Q: What does HSE06 hybrid DFT give for Cl on O's site in amorphous Ga-Zn oxide (Ga:Zn = 5:1) (Fermi level at the conduction band minimum, against ½Cl2 and ½O2) (remark: a learned potential made the glass; not checked against measurements)?
A: The standard deviation over sites of the formation energy (charge +1) is 0.58 eV and the standard deviation over sites of the formation energy (charge -1) is 0.80 eV.

Q: What does DD-PBE0 give for amorphous indium zinc oxide (1:1 In:Zn) with one O replaced by F (E_F − E_CBM = 0, vs. ½F2 and ½O2) (remark: a learned potential made the glass; not checked against measurements; some sites trap no further electrons)?
A: The standard deviation over sites of the formation energy (charge +1) is 0.30 eV.

Q: What does r2SCAN meta-GGA give for Cl interstitial in amorphous In-Zn-O (In:Zn = 2:1) (Fermi energy at E_C, chemical potential set by ½Cl2) (remark: a learned potential made the glass; not checked against measurements)?
A: The standard deviation over sites of the formation energy (charge -1) is 0.25 eV.

Q: What does HISS give for interstitial O in amorphous In-Ga-Zn oxide (In:Ga:Zn = 2:1:1) (Fermi level at the conduction band minimum, against ½O2) (remark: a learned potential made the glass; not checked against measurements, and a related check on crystals missed)?
A: The standard deviation over sites of the formation energy (charge -2) is 0.33 eV.